With PW91, we obtain for the (010) surface plane of orthorhombic TaMo4 (Fmmm) (4.5 Å thick film) a theoretical bandgap energy of 0.0 eV. Calculations on a neutral tellurium-on-antimony antisite defect (Te(Sb)) in tetragonal SrHfSb2Te2 (P4mm) (24-atom cell, μi = μi(pure element)) with DFT-r2SCAN yield a defect formation energy of 0.0 eV. Calculations on a manganese-for-silicon substitution (Mn(Si)) (next to 2 Ge and 2 Si) in orthorhombic Si2GeSn (Pmm2) (1-in-16 replacement) with DFT-PBEsol (remark: doubtful: the moment doesn't fit the electron count, so bands are partly filled on this k-mesh) yield a theoretical ε(lowest unoccupied) − ε(highest occupied) of 0.000 eV. With DFT-PBE, we obtain for a lutetium-for-yttrium substitution (Lu(Y)) in rhombohedral LaYAl2O6 (R32) (1-in-4 replacement) a substitution energy of 0.1 eV. With DFT-HSE06, we obtain for the (11-20) surface plane of hexagonal RbSrCO3F (P-6m2) (10.5 Å thick film) a valence band maximum below the vacuum level of 6.5 eV. With DFT-PBEsol, we obtain for a neutral O vacancy (site 4 of 8) in LaScTa2O8 (Cm) (24-atom cell, from the pure elements) (remark: doubtful: it includes the strain energy of another functional's geometry) a defect formation energy of 6.7 eV. With DFT-PBEsol, we obtain for the (10-10) surface plane of hexagonal titanium monoselenide (P63/mmc) (5.8 Å thick film) a ⟨dNN⟩ of 2.531 Å, a slab thickness d between the centres of the outermost atoms of 4.879 Å and a minimum nearest-neighbour distance of 2.516 Å. Calculations on a neutral oxygen vacancy defect (v(O)) in tetragonal silver(II) oxide (P42/mmc) (supercell of 32 atoms) with DFT-PBEsol yield a DOS within ~0.4 eV of EF of 0.428 states/eV per atom.